First-principles data

We ran LAK on Br$_{\mathrm{S}}$ (site 1 of 3) in a sheet of ordered PtSe$_{0.25}$S$_{1.75}$ (site fraction 1/21) (remark: doubtful) and found that its net magnetic moment of the simulation cell (spin only) is 1 μB.
When As$_{\mathrm{S}}$ in corderoite (Hg$_3$S$_2$Cl$_2$) (site fraction 1/8) is calculated with r2SCAN, the net magnetic moment of the simulation cell (spin only) is 1 μB and the max. atomic spin moment m$_s$ is 0.302 μB.
When Fe substituting for Ga (site 1 of 2) in InGaSe2 (P3m1) (1 in 8) is calculated with PBE+D3(BJ), the net magnetic moment of the simulation cell (spin only) is 3 μB and the max. atomic spin moment m$_s$ is 2.787 μB.
When a neutral Cd vacancy (site 2 of 3) in Mg3Cd3SeTe5 (P3m1) (36-atom cell) is calculated with rev-vdW-DF2 (remark: doubtful), the net magnetic moment of the simulation cell (spin only) is 0.358 μB and the max. atomic spin moment m$_s$ is 0.047 μB.
When Te$_{\mathrm{Cl}}$ in beta-CsCl (site fraction 1/16) is calculated with LDA, the net magnetic moment of the simulation cell (spin only) is 1 μB and the max. atomic spin moment m$_s$ is 0.949 μB.
When neutral v$_{\mathrm{Mg}}$ in CdI2-type MgBr$_2$ (-0.5% biaxial strain in the (0001) plane, 27-atom supercell) is calculated with PBEsol+D3, the net magnetic moment of the simulation cell (spin only) is 1.999 μB and the max. atomic spin moment m$_s$ is 0.278 μB.
When Se$_{\mathrm{Br}}$ (site 2 of 4) in ordered Hf$_{0.5}$Zr$_{0.5}$Br$_4$ (P2) (site fraction 1/32) is calculated with PBE+D3(BJ), the net magnetic moment of the simulation cell (spin only) is 1 μB and the max. atomic spin moment m$_s$ is 0.455 μB.
We ran PBE on Sn$_{\mathrm{P}}$ in CsH$_2$PO$_4$ (P2$_1$) (25% Sn substitution) and found that its net magnetic moment of the simulation cell (spin only) is 1 μB and its max. atomic spin moment m$_s$ is 0.167 μB.
We ran r2SCANh on Sb substituting for Mo in WMoS4 (P-6m2) (1 in 4) (remark: doubtful) and found that its net magnetic moment of the simulation cell (spin only) is 0.500 μB and its max. atomic spin moment m$_s$ is 0.108 μB.
When neutral v$_{\mathrm{Zn}}$ (site 1 of 4) in MgZn$_4$S$_4$Se (Cm) (30-atom simulation cell) is calculated with LDA (remark: doubtful), the net magnetic moment of the simulation cell (spin only) is 0.192 μB and the max. atomic spin moment m$_s$ is 0.050 μB.
We ran PBE on Mn$_{\mathrm{Li}}$ in LiH$_2$N (P4$_2$/ncm) (25% Mn substitution) (remark: doubtful: the moment doesn't fit the electron count, so bands are partly filled on this k-mesh) and found that its net magnetic moment of the simulation cell (spin only) is 4.254 μB and its max. atomic spin moment m$_s$ is 3.927 μB.
We ran PBE on Fe substituting for Ge in rutile GeO2 (P42/mnm) (12.5% Fe) and found that its net magnetic moment of the simulation cell (spin only) is 1.999 μB and its max. atomic spin moment m$_s$ is 1.595 μB.
When Pb$_{\mathrm{Ga}}$ (site 2 of 2) in beta-Ga$_2$Se$_3$ (Cc) (site fraction 1/12) is calculated with PBE (remark: doubtful: the moment doesn't fit the electron count, so bands are partly filled on this k-mesh), the net magnetic moment of the simulation cell (spin only) is 0.653 μB and the max. atomic spin moment m$_s$ is 0.073 μB.
We ran PBEsol on Se$_{\mathrm{Cl}}$ (next to 4 Cs and 2 Rb) in ordered Cs$_{0.5}$Rb$_{0.5}$Cl (P4/mmm) (site fraction 1/16) and found that its net magnetic moment of the simulation cell (spin only) is 1 μB and its max. atomic spin moment m$_s$ is 0.348 μB.
When neutral v$_{\mathrm{P}}$ in zinc-blende AlP (F$\bar{4}$3m) (32-atom simulation cell) is calculated with PBE, the net magnetic moment of the simulation cell (spin only) is 0.976 μB and the max. atomic spin moment m$_s$ is 0.137 μB.
We ran LAK on Pb substituting for Al in Li3GaAl2O6 (C2/m) (1 in 6) and found that its net magnetic moment of the simulation cell (spin only) is 1 μB and its max. atomic spin moment m$_s$ is 0.215 μB.
When B$_{\mathrm{Be}}$ in BeTeO$_4$ (I$\bar{4}$) (site fraction 1/5) is calculated with HSE06 (remark: doubtful), the net magnetic moment of the simulation cell (spin only) is 0.246 μB and the max. atomic spin moment m$_s$ is 0.010 μB.
When Ge$_{\mathrm{B}}$ in Al$_5$BN$_6$ (R3) (site fraction 1/4) is calculated with r2SCAN, the net magnetic moment of the simulation cell (spin only) is 0.999 μB and the max. atomic spin moment m$_s$ is 0.245 μB.
We ran PBEsol on La$_{\mathrm{Ca}}$ in Na$_2$CaOF$_2$ (P4/mmm) (at a (001) biaxial strain of +1% (ordered structure's axes), site fraction 1/4) (remark: doubtful) and found that its net magnetic moment of the simulation cell (spin only) is 0.343 μB and its max. atomic spin moment m$_s$ is 0.004 μB.
We ran PBE on Ga$_{\mathrm{Si}}$ (site 1 of 2) in HfZrSi$_2$O$_8$ (I$\bar{4}$) (site fraction 1/4) and found that its net magnetic moment of the simulation cell (spin only) is 1 μB and its max. atomic spin moment m$_s$ is 0.088 μB.
We ran vdW-DF-cx on neutral v$_{\mathrm{O}}$ (site 6 of 6) in Pb$_3$ZrTi$_2$O$_9$ (P4mm) (30-atom simulation cell) and found that its net magnetic moment of the simulation cell (spin only) is 0.051 μB and its max. atomic spin moment m$_s$ is 0.030 μB.
We ran PBE on neutral v$_{\mathrm{Y}}$ in BiYO$_2$Te (I4mm) (25-atom simulation cell) (remark: doubtful: the moment doesn't fit the electron count, so bands are partly filled on this k-mesh) and found that its net magnetic moment of the simulation cell (spin only) is 0.559 μB and its max. atomic spin moment m$_s$ is 0.121 μB.
When Na$_{\mathrm{Sr}}$ in Sr$_2$LaFeO$_6$ (R$\bar{3}$) (site fraction 1/6) is calculated with PBE, the net magnetic moment of the simulation cell (spin only) is 10 μB and the max. atomic spin moment m$_s$ is 2.410 μB.
When neutral v$_{\mathrm{Pb}}$ in BaPbO$_3$ (Imma) (30-atom simulation cell) is calculated with r2SCAN, the net magnetic moment of the simulation cell (spin only) is 3.999 μB and the max. atomic spin moment m$_s$ is 0.590 μB.